Compound; Space group; Method; Result
IrPtZn6; Pmm2; r2SCAN; "interband ε2 (0.5 eV) 59; interband ε2 (0.75 eV) 42; interband ε2 (1 eV) 35; interband ε2 (1.25 eV) 28; interband ε2 (1.5 eV) 23; interband ε2 (2 eV) 18"
TaNiRuPd; Pmmm; r2SCAN; "sizes of spin moments (with spin-orbit coupling, Ni) 0.44 μB; sizes of spin moments (with spin-orbit coupling, Ru) 0.24 μB; net spin moment (with spin-orbit coupling) 0.61 μB per formula unit"
Ba2Zn4Ga3Ge; P-4m2; r2SCAN; "colour CIELAB (L*) 77; colour CIELAB (a*) 1; colour CIELAB (b*) -1; colour CIELAB (C*) 1"
Sc2SbSe; R-3m; r2SCAN; states at the Fermi level 0.49 per eV per atom
YPd8P2; C2/m; r2SCAN; "mean Bader charge (Y) 1.89 e; mean Bader charge (Pd) -0.23 e; mean Bader charge (P) -0.01 e"
YRh2PdGa4; R-3m; r2SCAN; "reflectance (450 nm) 43 %; reflectance (550 nm) 50 %; reflectance (633 nm) 53 %; reflectance (650 nm) 53 %"
LuPtAs; P6_3/mmc; r2SCAN; "shear modulus 44.2 GPa; Young's modulus 119 GPa; Poisson ratio 0.35; density 12.8 g/cm³; hydrostatic bulk modulus 120 GPa; universal anisotropy index 0.65"
CaLaPt8Ga2; P6/mmm; r2SCAN; "mean Bader basin volume (Ca) 13.5 Å³; mean Bader basin volume (La) 20.8 Å³; mean Bader basin volume (Pt) 20.1 Å³; mean Bader basin volume (Ga) 11.8 Å³"
Ni2Mn3O8; Pmn2_1; HSE06; computed least direct gap 3.03 eV
Ca4BiO(PO4)3; P21/m; r2SCAN; "electron mass (at 4° from [10−1]) 0.97 m_e; electron mass (along b) 2.2 m_e; electron mass (at 4° from [101]) 5.4 m_e"
YInGe2; P4/mmm; r2SCAN; formation energy -0.42 eV/atom
V3CoNi2; P4/mmm; r2SCAN; "field gradient Vzz (Co) 0.86 ×10²¹ V/m²; field gradient's asymmetry (Co) 0.00; quadrupole coupling size (Co) 8.78 MHz; highest NQR line (Co) 1.88 MHz; field gradient Vzz (Ni) -1.71 ×10²¹ V/m²; field gradient's asymmetry (Ni) 0.00"
Sc2ZnGe2; P4/mbm; r2SCAN; bulk modulus 95 GPa
C15H13BrO3S; P2_1; r2SCAN+rVV10 shifted to the HSE06 gap; "computed onset above band gap 0.00 eV; onset of direct absorption at 10 per μm 2.54 eV; direct absorption at 589 nm 0.00 per μm; efficiency of an ideal solar cell 0.5 μm thick by direct absorption 9.0 %"
ZrAu4Al3; R-3m; r2SCAN; "shear modulus 24.8 GPa; Young's modulus 70.1 GPa; Poisson ratio 0.42; density 11.6 g/cm³; hydrostatic bulk modulus 133 GPa; universal anisotropy index 8.1"
ScTe5; Cmcm; r2SCAN+rVV10; bulk modulus 24 GPa